Simulation summary

At the r2SCAN level, Co₂SiGe (space group Cm) (uniaxial strain ε = -1.6% along [001]) shows a largest Si–ligand distance in the first coordination shell of 2.843 angstrom and an average lateral strain of 0.504 %.

According to r2SCAN, HfNbCoSi2 (space group C2/m) (+1.5% biaxial strain in the (010) plane) has a largest Si–ligand distance in the first coordination shell of 2.815 angstrom and a relative change in the (010) interplanar spacing of -1.482 %.